Computed values

At the PET-MAD-S 1.6 (machine-learned potential) level, monoclinic Cd6S2SeTe3 (Cm) ((001)-plane biaxial strain: -1%) shows an energy relative to the unstrained structure of 1.038 meV/atom and a ⟨σ∥⟩ (tension positive) of -0.552 GPa.
At the PET-OMat-S (machine-learned potential) level, Fe2Co3Pt3 (P4mm) (+1% uniaxial strain along [100]) shows an energy relative to the unstrained structure of 0.607 meV/atom and a uniaxial stress (tension positive) of 1.473 GPa.
At the PBEsol level, skutterudite IrSb3 (uniaxial [111] strain of -2.4%) shows an energy relative to the unstrained structure of 6.437 meV/atom and a uniaxial stress (tension positive) of -3.392 GPa.
According to PET-OMat-S (machine-learned potential), Zr2MoRh3 (R-3m) (-1.5% biaxial strain in the (0001) plane) has an energy relative to the unstrained structure of 7.605 meV/atom and a ⟨σ∥⟩ (tension positive) of -4.857 GPa.